Calculated properties

BaSr2Zn3O6 (space group C2), at 4.5 GPa by PBEsol → wavenumber of the lowest-lying optical phonon at the Brillouin zone centre (negative if imaginary) 48.92 cm-1, one-third of the trace of the high-frequency dielectric tensor 4.104, static refractive index n(0) averaged over directions 2.026
In2Al3N5 (space group R-3m), +2% uniaxial strain along [11-20] by r2SCAN → wavenumber of the lowest-lying optical phonon at the Brillouin zone centre (negative if imaginary) 88.05 cm-1, lattice thermal conductivity at room temperature, averaged over x, y and z 9.166 W/m·K, lattice thermal conductivity perpendicular to the c axis at room temperature 10.02 W/m·K, lattice thermal conductivity parallel to c (300 K) 7.461 W/m·K, mean κ<sub>lat</sub> of the monoisotopic crystal at room temperature 9.174 W/m·K
C<sub>4</sub>CrSi<sub>2</sub>W (space group P3m1, no. 156) by PBEsol → wavenumber of the lowest-lying optical phonon at the Brillouin zone centre (negative if imaginary) 75.98 cm-1
MoP<sub>2</sub> (space group C2/m, no. 12) by r2SCAN → wavenumber of the lowest-lying optical phonon at the Brillouin zone centre (negative if imaginary) 187.7 cm-1
Al<sub>4</sub>NiRh<sub>3</sub> (space group P4/mmm, no. 123) by HSE06 → wavenumber of the lowest-lying optical phonon at the Brillouin zone centre (negative if imaginary) 98.83 cm-1
Ag<sub>3</sub>Ni<sub>2</sub>Zr (space group P6/mmm, no. 191), with the lattice vectors of ZrNi<sub>2</sub>Zn<sub>3</sub> by PBEsol → wavenumber of the lowest-lying optical phonon at the Brillouin zone centre (negative if imaginary) -120.4 cm-1
Cl<sub>2</sub>HgO<sub>2</sub>Sr<sub>2</sub> (space group C2/m, no. 12), +1% (001) biaxial strain, out-of-plane dimension fixed by PBEsol → wavenumber of the lowest-lying optical phonon at the Brillouin zone centre (negative if imaginary) 37.49 cm-1, one-third of the trace of the high-frequency dielectric tensor 3.570, static refractive index n(0) averaged over directions 1.889
Ba2Ga2TaNbO10 (space group P-1), +1.2% biaxial strain in the (001) plane by r2SCAN → wavenumber of the lowest-lying optical phonon at the Brillouin zone centre (negative if imaginary) 64.09 cm-1, one-third of the trace of the high-frequency dielectric tensor 4.163, static refractive index n(0) averaged over directions 2.040
β-InSe (space group P63/mmc), +1% uniaxial strain along [1-100] by PET-OMat-S+D3(BJ) (machine-learned potential) → wavenumber of the lowest-lying optical phonon at the Brillouin zone centre (negative if imaginary) 17.20 cm-1
CNTiV (space group R-3m, no. 166) by PBEsol → wavenumber of the lowest-lying optical phonon at the Brillouin zone centre (negative if imaginary) 136.0 cm-1
HfO<sub>7</sub>Si<sub>2</sub>V (space group C2, no. 5), at 1.5 GPa by PET-OMat-S (machine-learned potential) → wavenumber of the lowest-lying optical phonon at the Brillouin zone centre (negative if imaginary) 133.6 cm-1
Al<sub>2</sub>GeO<sub>5</sub> (space group Cmcm, no. 63) by r2SCAN → wavenumber of the lowest-lying optical phonon at the Brillouin zone centre (negative if imaginary) 162.3 cm-1, lattice thermal conductivity at room temperature, averaged over x, y and z 9.937 W/m·K, mean κ<sub>lat</sub> of the monoisotopic crystal at room temperature 9.991 W/m·K
BaC<sub>2</sub>Fe<sub>2</sub> (space group I4/mmm, no. 139) by AM05 → wavenumber of the lowest-lying optical phonon at the Brillouin zone centre (negative if imaginary) 95.50 cm-1
tetragonal CaSc2AlO (space group P4/mmm) by PBEsol → wavenumber of the lowest-lying optical phonon at the Brillouin zone centre (negative if imaginary) 170.2 cm-1, phonon resistivity ρ<sub>ph</sub> perpendicular to c at room temperature 25.16 μΩ cm, phonon resistivity ρ<sub>ph</sub> parallel to c at room temperature 34.10 μΩ cm, EPC constant λ 0.203, electronic mean free path ℓ at room temperature 8.107 nm
B<sub>5</sub>N<sub>4</sub>P (space group I-4, no. 82) by PET-OMat-S (machine-learned potential) → wavenumber of the lowest-lying optical phonon at the Brillouin zone centre (negative if imaginary) 490.7 cm-1, lattice thermal conductivity at room temperature, averaged over x, y and z 179.7 W/m·K, lattice thermal conductivity perpendicular to the c axis at room temperature 177.4 W/m·K, lattice thermal conductivity parallel to c (300 K) 184.2 W/m·K, mean κ<sub>lat</sub> of the monoisotopic crystal at room temperature 205.0 W/m·K
AgPdY<sub>2</sub> (space group P4/mmm, no. 123), under biaxial strain of +1% in the (110) plane by r2SCAN → wavenumber of the lowest-lying optical phonon at the Brillouin zone centre (negative if imaginary) 75.90 cm-1
Sr3AsBr3 (space group Pm-3m), on the lattice of Sr3SbBr3 by HSE06 → wavenumber of the lowest-lying optical phonon at the Brillouin zone centre (negative if imaginary) 40.78 cm-1
BiF<sub>6</sub>NO<sub>2</sub> (space group Cmmm, no. 65), at 1.5 GPa by rVV10 → wavenumber of the lowest-lying optical phonon at the Brillouin zone centre (negative if imaginary) -45.09 cm-1
O<sub>2</sub>RbSb (space group C2/c, no. 15) by PBEsol → wavenumber of the lowest-lying optical phonon at the Brillouin zone centre (negative if imaginary) 53.17 cm-1, one-third of the trace of the high-frequency dielectric tensor 3.699, static refractive index n(0) averaged over directions 1.923
AuMgSe<sub>4</sub>Zn<sub>2</sub> (space group I-42m, no. 121) by HSE06 → wavenumber of the lowest-lying optical phonon at the Brillouin zone centre (negative if imaginary) 38.52 cm-1
MgTe (space group P4<sub>2</sub>/mnm, no. 136) by PBEsol → wavenumber of the lowest-lying optical phonon at the Brillouin zone centre (negative if imaginary) 12.73 cm-1, one-third of the trace of the high-frequency dielectric tensor 5.341, static refractive index n(0) averaged over directions 2.311, signed birefringence (n<sub>ε</sub> − n<sub>ω</sub>) -0.002
Ag<sub>2</sub>ScZn<sub>3</sub> (space group P6/mmm, no. 191) by PBEsol → wavenumber of the lowest-lying optical phonon at the Brillouin zone centre (negative if imaginary) -28.70 cm-1
ordered Hg<sub>0.75</sub>Zn<sub>0.25</sub>Te (space group I-42m, no. 121) by PET-MAD-S 1.6 (machine-learned potential) → wavenumber of the lowest-lying optical phonon at the Brillouin zone centre (negative if imaginary) 26.86 cm-1
CeMgSn (space group I4/mmm, no. 139) by PET-OMat-S (machine-learned potential) → wavenumber of the lowest-lying optical phonon at the Brillouin zone centre (negative if imaginary) 53.76 cm-1
BeCd<sub>2</sub>S<sub>4</sub>Zn (space group R3m, no. 160) by PET-OMAD-S+D3(BJ) (machine-learned potential) → wavenumber of the lowest-lying optical phonon at the Brillouin zone centre (negative if imaginary) 30.94 cm-1
Cu<sub>3</sub>V (space group Pm-3m, no. 221) by HISS → wavenumber of the lowest-lying optical phonon at the Brillouin zone centre (negative if imaginary) 147.6 cm-1
In<sub>4</sub>N<sub>2</sub>PSb (space group P-4m2, no. 115) by r2SCAN → wavenumber of the lowest-lying optical phonon at the Brillouin zone centre (negative if imaginary) 36.02 cm-1
S<sub>2</sub>Zr (space group P6<sub>3</sub>mc, no. 186), +2% axial strain in the [11-20] direction by HSE06+D3 → wavenumber of the lowest-lying optical phonon at the Brillouin zone centre (negative if imaginary) 16.46 cm-1
GaLiMg<sub>2</sub>S<sub>4</sub> (space group I-42m, no. 121) by r²SCAN+D4 → wavenumber of the lowest-lying optical phonon at the Brillouin zone centre (negative if imaginary) 124.8 cm-1, one-third of the trace of the high-frequency dielectric tensor 4.099, static refractive index n(0) averaged over directions 2.025, signed birefringence (n<sub>ε</sub> − n<sub>ω</sub>) 0.028
Heusler Cu<sub>2</sub>InY by HSE06 → wavenumber of the lowest-lying optical phonon at the Brillouin zone centre (negative if imaginary) 107.5 cm-1
GeHfMo (space group Pnma, no. 62), under biaxial strain of +0.5% in the (010) plane by PBEsol → wavenumber of the lowest-lying optical phonon at the Brillouin zone centre (negative if imaginary) 81.57 cm-1
monoclinic ZnCd4SSeTe3 (space group Cm) by MACE-MPA-0 (machine-learned potential) → wavenumber of the lowest-lying optical phonon at the Brillouin zone centre (negative if imaginary) 35.78 cm-1